DFT results

CsF2NpSe (Cmcm) was studied in r2SCAN+rVV10, where its site moments (Np) equals 3.25 μB and its site moments (Se) equals -0.05 μB.
Within r2SCAN meta-GGA, FeInRh4Zn2 (P4/mmm) is found to have a site moments (Fe) of 3.46 μB and a site moments (Rh) of 0.34 μB.